BAsH2 [P3m1] was studied in DFT-r2SCAN, where its computed VBM–CBM gap equals 3.4 eV.
Within DFT-PBE, LuRu2Si2 [I4/mmm] is found to have an E_form of -0.9 eV atom⁻¹.